Task: estimate the DFT (r2SCAN) result for TiNb7 (P4/mmm).
Answer: calculated band-gap energy 0.00 eV
Experiment gives Nb0.875Ti0.125 (alloy, Im-3m) a band gap of 0 eV (a metal, no gap).

Task: estimate the DFT (r2SCAN) result for Bi2InS4I (C2/m) (+1.5% biaxial strain in the (001) plane).
Answer: calculated band-gap energy 1.60 eV

Task: estimate the hybrid DFT (HSE06) result for SrCaIrPtSn4 (Amm2) (-1% biaxial strain in the (001) plane).
Answer: calculated band-gap energy 0.00 eV

Q: What does hybrid DFT (HSE06) give for tetragonal RuCoCuAl (P4mm) (under +1.5% shear between [001] and [110])?
A: The calculated band-gap energy is 0.00 eV.